Computed values

Within DFT-PBEsol, FeCo2Ni3Pt3 [C2] is found to have a lowest principal resistivity ρ_min at 300 K (phonon scattering only) of 3.64 μΩ-cm, an average phonon-limited current spin polarization of 93 %, a magnitude of the mean phonon-limited current spin polarization of 93 % and a phonon-limited current spin polarization P, maximized over direction of 94 %.
Cu2MgGeO4 [P2/m] was studied in DFT-PBEsol, where its shear elastic modulus equals 63 GPa and its Young's modulus equals 167 GPa.
CdAs2 [I4122] (temperature: 300) was studied in Boltzmann equation in PET-MAD, on a structure that the potential relaxed and DFT didn't, where its directionally averaged lattice contribution to the thermal conductivity at 300 K (MLFF + BTE) equals 3.21 W/mK, its largest eigenvalue of the κ_l tensor at 300 K (MLIP + BTE) equals 4.51 W/mK, its LTC in the most thermally resistive direction at 300 K from the phonon Boltzmann equation with MLIP force constants equals 2.57 W/mK, its lattice thermal conductivity anisotropy ratio κ_max/κ_min at 300 K (BTE, machine-learned potential) equals 1.76, its orientation-averaged phonon thermal conductivity at 300 K excluding phonon-isotope scattering (BTE with MLIP force constants) equals 3.24 W/mK and its average phonon broadening relative to mode frequency at 300 K from the BTE with a machine-learning force field equals 1.90 %.
Mg3InB4 [P-6m2] was studied in DFT-r2SCAN, where its shear elastic modulus equals 64 GPa and its Young's modulus equals 159 GPa.